Simulation summary

Formula, Symmetry, Method, Volume [Å³ per atom]
H4Pd3Sc, Pm-3m, r²SCAN, 9.2
K2NiF5, P212121, r²SCAN+U, 14.2
ClCsI2Sn, Pnma, r²SCAN+rVV10, 41.2
HLuSe2, Cmc21, r²SCAN+D3, 24.6
Ga2In2Ra, I4/mmm, r²SCAN, 27.1
H2RhSr2, I4/mmm, PBEsol, 19.9
ZrSCl, Pmmn, PBEsol, 22.8
S2Sb, C2/m, r²SCAN+rVV10, 23.3
TiMo3, Fm-3m, r²SCAN, 15.6
TcTi2, I4/mmm, PBEsol, 15.2
Ba2Pt, P42/mnm, rev-vdW-DF2, 42.5
Ge2O5Rb2, R32, r²SCAN, 19.5
In3Pd2, P-3m1, PBEsol, 19.6
BeBrI, Pmc21, rev-vdW-DF2, 27.7
Al3BeCa, I4mm, r²SCAN, 18.3
Al3IMgTe4, P3m1, r²SCAN+rVV10, 31.6